formula & space group & method & bulk modulus B [GPa] \\
\hline
NaUVO$_6$ & P2$_1$/c, no. 14 & DFT (r2SCAN) & 35 \\
VAl$_4$ & Cm, no. 8 & DFT (r2SCAN) & 102 \\
NaBa2CoN3 & P21/m & DFT (r2SCAN) & 34 \\
Mn$_6$C$_3$Sb$_2$ & P4$_2$/m, no. 84 & DFT (r2SCAN) & 112 \\
CsPd$_6$S$_2$ & P-3, no. 147 & DFT (r2SCAN) & 49 \\
Pt$_6$PbSn & Fm-3m, no. 225 & DFT (r2SCAN) & 207 \\
CsPdCu$_5$P$_2$ & P4/mmm, no. 123 & DFT (r2SCAN) & 52 \\
FeTi$_3$TaO$_{10}$ & Imma, no. 74 & r2SCAN+U & 179 \\
LiCuO$_2$ & Pnma, no. 62 & DFT (r2SCAN) & 84 \\
Mg2Ga2Al4O11 & C2/m & DFT (r2SCAN) & 198 \\
HfCoP & Pnma, no. 62 & DFT (r2SCAN) & 220 \\
V2MoO8 & P21/m & r2SCAN+U & 48 \\